Calculations on tetragonal CaScSb [I4/mmm, #139] with r²SCAN+rVV10 yield a magnetisation of 0.11 T and a spin polarisation at Fermi level of 51 %.